First-principles data

Crystal & Space group & System & Method & Remark & Result \\
\hline
Mn & I-43m & point defect Zn$_{\mathrm{Mn}}$ (site 3 of 4), 1 in 29 & DFT (r2SCAN) & doubtful & DOS within ~0.4 eV of E$_F$ 0.758 states/eV per atom; spin polarization near the Fermi level -8.51 % \\
CsV5Se8 & C2/m & - & DFT (r2SCAN) & - & DOS within ~0.4 eV of E$_F$ 0.443 states/eV per atom; spin polarization near the Fermi level 98.45 %; max. atomic spin moment m$_s$ 2.043 μ_B \\